Computed values

Task: estimate the r²SCAN result for the (131) Pd4P surface (No. 65).
Answer: work function φ 5.00 eV

Q: What does r²SCAN give for the (10-10) Hf6IrSb2 surface (No. 189)?
A: The work function φ is 4.12 eV.

Q: What does r²SCAN give for the (201) surface of PaNi2OsBe2 (Cmmm) (no spin)?
A: The work function φ is 4.11 eV.

Task: estimate the r²SCAN result for the (111) ZrNi2RuBe2 surface (No. 65) (spin-restricted).
Answer: work function φ 4.55 eV

Task: estimate the r²SCAN result for the (010) Lu2Hf4Ga3N3 surface (No. 63).
Answer: work function φ 3.73 eV

Q: What does DFT-LDA give for the (100) TmNi2RuBe2 surface (No. 65) (spin-restricted)?
A: The work function φ is 4.48 eV.

Task: estimate the GGA-PBEsol result for the (121) surface of Ti3P (Pnma).
Answer: work function φ 4.01 eV

Q: What does r²SCAN give for the (013) NbW9 surface (No. 10)?
A: The work function φ is 4.53 eV.

Q: What does r²SCAN give for the (11-22) ThTa3Ni2 surface (No. 191) (spin-restricted)?
A: The work function φ is 3.87 eV.

Task: estimate the r²SCAN result for the (211) Er2RuIr surface (No. 123).
Answer: work function φ 3.23 eV

Q: What does r²SCAN give for the (201) CaErIr2 surface (No. 123)?
A: The work function φ is 2.69 eV.

Task: estimate the r²SCAN result for the (130) surface of Hf3P (I-4).
Answer: work function φ 3.38 eV